* Cl-Si(100)(2×1) with one Si-Cl bond on each dimer atom, one impact of a neutral 25 eV Xe atom, normal incidence, b = 1.91 Å and 0.14 Å to Si atoms at 1.2 Å and 2.5 Å below the top respectively, T<sub>s</sub> = 0 K: RPBE on r²SCAN geometries (remark: not checked against measurements; not converged with the k-mesh; a longer run might end differently; one trajectory, not a mean) net reaction energy of the Xe impact, relaxed slab with Xe and all ejecta at rest, against the untouched slab and free projectile 8.19 eV
* a-SiO<sub>2</sub> (free OH areal density 1.4 nm⁻²), one impact of a neutral 25 eV Ne atom, normal incidence, impact line 0.34 Å from an O atom 0.6 Å below the top and 1.46 Å from a Si atom 1.2 Å below the top, slab at 0 K: RPBE on r²SCAN geometries (remark: not checked against measurements; one trajectory, not a mean; a learned potential made the glass) lasting change in total energy on going from the undisturbed target and free incident particle to the relaxed target plus any departed particles at rest 1.76 eV